monoclinic Y5ZrSb6 (C2/m, no. 12), neutral Y vacancy (V_{Y}) (site 2 of 3), cell size N_atoms = 36 by PBEsol -> average DOS within approximately ±0.4 eV of the Fermi level 0.268 states/eV per atom